* Au2PdSc3 (P4/mmm, no. 123), Au-197 Moessbauer spectrometry: DFT (r2SCAN) quadrupole splitting (Au) -0.15 mm/s, field gradient Vzz (Au) -1.43 ×10²¹ V/m², field gradient's asymmetry (Au) 0.00
* Bi2S3(100) on CeO2(110): r2SCAN+rVV10 with HSE06 band edges conduction offset (film less substrate) -0.73 eV